Computed values

| formula | symmetry | theory | formation energy [eV per atom] |
|---|---|---|---|
| rubidium manganese iron fluoride RbMnFeF6 | Imma, orthorhombic | DFT (PBE) | -2.44 |
| nickel manganese oxide NiMn7O12 | C2/c, monoclinic | r²SCAN+U | -1.93 |